Computed values

iron nickel boride (FeNi<sub>2</sub>B) [Pnma, orthorhombic], (001) in-plane biaxial strain of +1.5% | DFT (LDA) | net moment: 0.66 μB/atom